Computed values

We ran DFT-HSE06 on a substitutional Pt impurity adjacent to F at an interstitial site (Pt_Si–F_i) in diamond cubic Si (Fd-3m) (charge 0, spin 1/2, about Cs symmetry, nucleus: Si with 3 Si at 2.34 to 2.36 Å and 1 Pt at 2.35 Å, 2.35 Å from the atom with the most spin, mean of 2 alike) (remark: sensitive to the k-mesh; rough, as it's sensitive to the k-mesh; the isotropic part lacks core polarization) and found that its ²⁹Si isotropic hyperfine coupling constant is -93.2 MHz and its axial spin-dipolar term b of the ²⁹Si A-tensor (A∥ = a_iso + 2b) is -17.4 MHz.

We ran DFT-HSE06 on Si-site Ti adjacent to a Si vacancy (Ti_Si–V_Si) in 4H-SiC (P63mc) (4H polytype, charge -2, spin 1, on the hexagonal site of Si and the quasi-cubic site of Si, about Cs symmetry, nucleus: Si with 4 C at 1.84 to 1.90 Å, 3.7 Å from the atom with the most spin, mean of 2 alike) (remark: the isotropic part lacks core polarization) and found that its ²⁹Si isotropic hyperfine coupling constant is 11.7 MHz and its axial spin-dipolar term b of the ²⁹Si A-tensor (A∥ = a_iso + 2b) is -0.42 MHz.

When Si-site Al adjacent to Si-site Al (Al_Si–Al_Si) in low quartz (SiO2) (charge -1, spin 1/2, about C1 symmetry, nucleus: Si with 4 O at 1.58 to 1.62 Å, 3.92 Å from the atom with the most spin) is calculated with DD-PBE0 on HSE06 geometries (remark: the isotropic part lacks core polarization), the ²⁹Si isotropic hyperfine coupling constant is 0.36 MHz and the axial spin-dipolar term b of the ²⁹Si A-tensor (A∥ = a_iso + 2b) is -0.33 MHz.

When N-site C (C_N) in β-Si3N4 (charge 0, spin 1/2, on the N site with 3 Si at a mean 1.73 Å, about C3h symmetry, nucleus: Si with 4 N at 1.73 Å, 4.32 Å from the atom with the most spin, mean of 6 alike) is calculated with r²SCAN on HSE06 geometries (remark: the isotropic part lacks core polarization), the ²⁹Si isotropic hyperfine coupling constant is -1.03 MHz and the axial spin-dipolar term b of the ²⁹Si A-tensor (A∥ = a_iso + 2b) is -0.31 MHz.